Simulation summary

Compound; Space group; Functional; me* [m0]
Ag2CaSnCl6; R3, no. 146; r2SCAN meta-GGA; 2.14